Computed values

[r²SCAN] tetragonal InRhTeO6(101) surface (P4_2nm) (remark: may be polar): surface energy = 1.5 J/m2
[r²SCAN] V3Mn3Si2 (R32): bulk modulus = 86 GPa
[r²SCAN] monoclinic LiGaO2 (Cm): shear modulus = 50 GPa, Young's modulus = 128 GPa
[r²SCAN] CaFe2O4-type BaDy2O4: formation energy = -3.6 eV/atom